Task: estimate the HSE06 on r2SCAN geometries result for an In atom (bonded to 6 O at 2.09 to 2.29 Å) (the higher in coupling of 2 such) in a-InGaZnO₄ (cooling rate 3 K/ps) (pristine structure from quench run 8) (remark: such values missed their lab check, which had only other elements; a learned potential made the glass).
Answer: C_Q(¹¹⁵In) 128 MHz